rock-salt RbF in Fm-3m / r2SCAN + SOC / energy separation of the spin-split valence bands: 0.00 meV / valence-band spin-splitting coefficient α: 0.00 eV Å / conduction-band spin splitting: 0.00 meV / SOC-induced spin-splitting parameter α (conduction band): 0.00 eV Å
C5H6O7U in P21 / r2SCAN + SOC / energy separation of the spin-split valence bands: 5 meV / conduction-band spin splitting: 4 meV
K$_{2}$MgSiO$_{4}$ in Pca2$_{1}$, #29 / r2SCAN + SOC / energy separation of the spin-split valence bands: 0.00 meV / conduction-band spin splitting: 0.00 meV
nalipoite (NaLi$_{2}$PO$_{4}$) / r2SCAN + SOC / energy separation of the spin-split valence bands: 0.00 meV / valence-band spin-splitting coefficient α: 0.00 eV Å / conduction-band spin splitting: 0.00 meV / SOC-induced spin-splitting parameter α (conduction band): 0.00 eV Å